Simulation summary

magnesium- and silicon-codoped wurtzite Al0.75Sc0.25N, with 4.17% and 4.17% of cation sites occupied, respectively, stress-free, one quasi-random Al32Sc12Si2Mg2N48 cell; PBEsol; basal-plane static dielectric constant at fixed strain 9.68; static dielectric constant along c at fixed strain 13.01
AlN (wurtzite), La content 16.7% of cation sites, (0001) film at +2% biaxial strain, one quasi-random Al40La8N48 cell; r2SCAN+rVV10 (remark: not checked against measurements); basal-plane static dielectric constant at fixed strain 11.65; static dielectric constant along c at fixed strain 13.41
ZnO (wurtzite), Be content 8.33% of cation sites, (0001) film at -1% biaxial strain, one quasi-random Zn44Be4O48 cell; LDA (remark: not checked against measurements); basal-plane static dielectric constant at fixed strain 8.89; static dielectric constant along c at fixed strain 9.61
wurtzite AlN with Ti on 4.17% of the cation sites and C on 4.17% of the anion sites, stress-free, one quasi-random Al46Ti2C2N46 cell; r2SCAN+rVV10; basal-plane static dielectric constant at fixed strain 8.11; static dielectric constant along c at fixed strain 10.04
ZnO (wurtzite), Mg content 75% of cation sites, stress-free, one quasi-random Mg36Zn12O48 cell; HSE06 (remark: not checked against measurements); basal-plane static dielectric constant at fixed strain 5.91; static dielectric constant along c at fixed strain 7.14
boron- and lanthanum-codoped wurtzite AlN, with 4.17% and 4.17% of cation sites occupied, respectively, stress-free, one quasi-random Al44B2La2N48 cell; r2SCAN+rVV10; basal-plane static dielectric constant at fixed strain 9.07; static dielectric constant along c at fixed strain 10.60
hexagonal wurtzite GaN containing scandium on 33.3% of cation sites, arranged as whole columns along [0001], stress-free, Ga32Sc16N48 cell; r2SCAN+rVV10 (remark: not checked against measurements); basal-plane static dielectric constant at fixed strain 10.68; static dielectric constant along c at fixed strain 12.65
wurtzite AlN with Sc on 41.7% of the cation sites, (0001) film at +3% biaxial strain, one quasi-random Al28Sc20N48 cell; PBEsol (remark: not checked against measurements); basal-plane static dielectric constant at fixed strain 10.77; static dielectric constant along c at fixed strain 27.32